compound	symmetry	theory	energy of formation [eV/atom]
Mn3Fe2Ge3 (manganese iron germanide)	P63/mcm	DFT-r2SCAN	-0.1
FrIBr2	R-3m	r2SCAN+rVV10	-1.1
C2H6N2O	P212121	r2SCAN+rVV10	-0.4
Cu2AlTeSe2	Cmc21	DFT-r2SCAN	-0.4